Simulation summary

| Formula | Symmetry | System | Functional | Result |
|---|---|---|---|---|
| Fe2CoPtN | P4/mmm, No. 123 | - | r²SCAN | volume 11 Å³/atom |
| Na7Cu4P4 | Pm, No. 6 | - | r²SCAN | density 2.92 g/cm³; energy above competing phases 70 meV/atom; cohesive energy 2.84 eV/atom; states at Fermi level 0.34 per eV per atom |
| Rb4Mg2FeCl11 | Amm2, No. 38 | - | r2SCAN+U+rVV10 | density 2.82 g/cm³ |
| MnBeSi | Imm2, No. 44 | spin-paired calculation | r²SCAN | shear modulus 121 GPa; Young's modulus 303 GPa |
| ZrPt | Cmcm | - | r²SCAN | net magnetic moment 0.0 μB/atom |
| Ru2Rh3 | P-3m1, No. 164 | - | r²SCAN | bulk modulus 302 GPa |
| Ba4Al10Sn13 | I-43m, No. 217 | - | r2SCAN+rVV10 | formation energy -0.3 eV/atom |
| LaRuSi3 | I4mm | - | PBE | volume 18 Å³/atom |
| ScReSn4 | I4/mcm, No. 140 | - | r²SCAN | density 8.80 g/cm³; energy above competing phases 43 meV/atom; cohesive energy 4.30 eV/atom; states at Fermi level 0.15 per eV per atom |
| K3OCl | Pm-3m, No. 221 | - | PBE | density 1.97 g/cm³; energy above competing phases 17 meV/atom; cohesive energy 2.82 eV/atom |
| MnAlBO4 | Pnma, No. 62 | - | r2SCAN+U | net magnetic moment 0.0 μB/atom |
| Ni2Sb3Te | R-3 | - | r²SCAN | net magnetic moment 0.0 μB/atom |